Task: estimate the rev-vdW-DF2 result for BHOC(CF₃)(CHC(CF₃)(O)) on Rh(111).
Answer: nearest-neighbour B_ads–Rh_surf distance 2.10 angstrom, nearest-neighbour H_ads–Rh_surf distance 1.69 angstrom, nearest-neighbour C_ads–Rh_surf distance 2.08 angstrom, nearest-neighbour O_ads–Rh_surf distance 2.19 angstrom, r(B–H) within the adsorbate 1.44 angstrom and r(B–O) within the adsorbate 1.39 angstrom